Calculated properties

| compound | symmetry | system | theory | remark | result |
|---|---|---|---|---|---|
| Cs4TlICl4 | #87 | - | DFT (r2SCAN) | - | average ε_∞ 2.733; polarization-averaged long-wavelength refractive index 1.653; optical birefringence (extraordinary minus ordinary) 0.106 |
| Li2GaRhO4 | #10 | fixed Li2InRhO4 cell | DFT (r2SCAN) | - | average ε_∞ 4.775; polarization-averaged long-wavelength refractive index 2.185 |
| AuInSe2 | #5 | - | DFT (PBEsol) | doubtful | average ε_∞ 12.05; polarization-averaged long-wavelength refractive index 3.472 |
| Cs2TlInO4 | P2/m | - | DFT (r2SCAN) | - | average ε_∞ 4.651; polarization-averaged long-wavelength refractive index 2.157 |